Simulation summary

ScAl in Pm-3m, #221, Sc_Al by GGA-PBEsol (remark: it's magnetic in only some functionals) => Sc defect site moment along the supercell's total magnetic moment 0.00 μB